Compound; Symmetry; System; Functional; Remark; Substitutional energy [eV]
LaScC; Pmmn; Sr substituting for La, 1 in 12; AM05; doubtful: it includes the strain energy of another functional's geometry; 0.39
TaP; I41md; Bi(P) center, 1 in 18; HSE06; doubtful: it includes the strain energy of another functional's geometry; 4.61
Ca4BiTe2Br; I4/mmm; Se(Te) center, 1 in 10; MACE-MPA-0+D3(BJ) (machine-learned potential); -; -0.76
Pt3Si; Pnma; Zn substituting for Pt (site 2 of 2), 1 in 24; MS-B86bl; doubtful: it includes the strain energy of another functional's geometry; 0.44